| compound | space group | system | method | computed widest gap near the Fermi level [eV] | computed gap between filled and empty levels [eV] | measured |
|---|---|---|---|---|---|---|
| strontium zirconium oxide Sr2Zr3O8 | C2/m, no. 12 | S_O (site 1 of 3), sublattice concentration 1/16 | HSE06 | 4.742 | 4.742 | - |
| potassium thorium oxide K4ThO4 | C2/m, no. 12 | neutral Va_K (5-fold site), 27-atom supercell | r2SCAN+rVV10 | 1.660 | 0.054 | - |
| magnesium vanadium oxide Mg3V2O8 | Cmce, no. 64 | - | PBE0 | 5.740 | 5.740 | optical gap = 3.85 eV (fundamental absorption boundary, optical absorption) |
| WMo2Se2Te4 | P3m1, no. 156 | S_Te (site 2 of 4), sublattice concentration 1/28 | HISS | 0.946 | 0.946 | - |